First-principles data

r2SCAN+rVV10 run on bare Pnma-NiSi(010) (shortest cell edge along b), surface Si atom (bonded to 4 Ni and Si, and to Ga of the adsorbate; 0.2 Å above the adsorbate-free surface's top heavy atom; one of 2 alike) beside reacted GaCl3 (split into Cl2Ga (on Ni and Si) and Cl (on Si)), adsorbed at a surface density of 0.89 × 10¹⁴ per cm² (remark: the thin slab distorts; the surface is metastable, as it has a lower form; other products may be lower) finished: smallest bonded Si–Ni distance = 2.29 Å, longest Si–Ni bond = 2.47 Å, bond length d(Si-Si) = 2.47 Å, r(Si_surf–Ga_ads) = 2.48 Å